compound & space group & case & functional & remark & result \\
\hline
C2 Si1 Zr1 & P3m1 & - & GLLB-SC & - & hole mass (harmonic mean over directions) 0.761 m_e \\
Sc3In3GaN7 & R3m & - & SCAN & - & hole mass (harmonic mean over directions) 0.483 m_e \\
ZnAl$_{2}$O$_{4}$ spinel & - & - & LDA & doubtful & hole mass (harmonic mean over directions) 0.907 m_e \\
As4 Mg3 Y2 & P-43m & (001) biaxial strain, ε$_{∥}$ = +1.5%, ε$_{⊥}$ = 0 & PBE & - & hole mass (harmonic mean over directions) 0.492 m_e; energy relative to the unstrained cell 4.363 meV/atom; mean in-plane stress, positive in tension 1.565 GPa \\
low quartz (SiO$_{2}$) & - & - & LDA+U & doubtful & hole mass (harmonic mean over directions) 3.422 m_e \\
Al1 As7 In6 & I-4m2 & constrained to the In$_{6}$AlP$_{7}$ lattice & LDA & - & hole mass (harmonic mean over directions) 0.081 m_e \\
Li3 P1 S4 & I-42m & -2% [110] uniaxial strain & RPBE+D3 & doubtful & hole mass (harmonic mean over directions) 1.412 m_e \\
Sc2SrSnO6 & R3 & - & r2SCAN & doubtful & hole mass (harmonic mean over directions) 2.542 m_e \\